Simulation summary

## Ta$_{5}$Ti$_{3}$Ca$_{6}$N$_{14}$ (space group P2/m, monoclinic), wavelength: 555, thickness: 200
r2SCAN results
polarization-dependent reflectance difference (555 nm): 12 points

## Ca2OBr2 (space group Ibam), (130) surface
r2SCAN results
specific surface energy: 0.40 J/m^2

## IrZrCa$_{2}$Sr$_{3}$ (space group P4/nmm, tetragonal)
PBEsol results
bulk elastic modulus: 16 GPa

## ordered Ge$_{0.5}$Si$_{2.5}$As$_{2}$ (space group C2/m, monoclinic)
HSE06 results
calculated smallest direct gap: 1.59 eV

## CaLa3ZnAl5Th4Si6O10 (space group R3m)
r2SCAN results
cell volume per atom: 18.1 Å³/atom

## Be$_{2}$CuBS$_{4}$ (space group Pmc2$_{1}$, orthorhombic)
r2SCAN results
formation energy from the elements: -0.83 eV/atom

## HfSc$_{2}$C$_{2}$ (space group P$\bar{3}$m1, trigonal)
r2SCAN+D4 results
cell volume per atom: 15.5 Å³/atom

## Ag$_{3}$Co (space group P4/nmm, tetragonal), (001)-oriented surface
r2SCAN results
electron work function: 4.22 eV

## ZnGeTeO6 (space group P42nm), temperature: 300
Boltzmann equation in the hybrid HSE06 results
Tr(κ$_{ph}$)/3 at 300 K at the HSE06 level: 15.5 W/m·K
HSE06 Boltzmann-transport lattice thermal conductivity κ$_{l}$ along the poorest-conducting direction at 300 K: 15.33 W/m·K
κ$_{L}$ anisotropy (max/min) at 300 K from the HSE06 phonon BTE: 1.04
mean ratio of phonon linewidth to phonon frequency at 300 K from the Boltzmann equation with HSE06 force constants: 1.20 %
coherence fraction κ$_{C}$/κ$_{L}$ at 300 K (HSE06, BTE): 3.10 %

## CdBiSiS$_{4}$ (space group P4/nnc, tetragonal)
r2SCAN results
static ε$_{r}$: 14.6

## ZrSr$_{6}$O$_{8}$ (space group Fm$\bar{3}$m, cubic)
a fit to the RPA's screening (on r2SCAN's bands) results
inverse screening length μ: 1.36 Å⁻¹

## MgGe$_{2}$Si$_{2}$Se$_{2}$ (space group R$\bar{3}$m, rhombohedral)
HSE06+D3 results
cell volume per atom: 21.4 Å³/atom

## PbCs$_{2}$Ge (space group I$\bar{4}$2d, tetragonal)
r2SCANh results
cell volume per atom: 43.8 Å³/atom

## OsTh$_{4}$CSb$_{2}$ (space group P$\bar{3}$m1, trigonal), (10$\bar{1}$3)-oriented surface
r2SCAN results
specific surface energy: 0.97 J/m^2

## Zn2PdO3 (space group P42/mmc)
r2SCAN results
shear modulus: 35 GPa
E: 98 GPa

## Ga$_{4}$HgAs$_{4}$Te (space group P1, triclinic)
r2SCAN+rVV10 results
formation energy from the elements: -0.33 eV/atom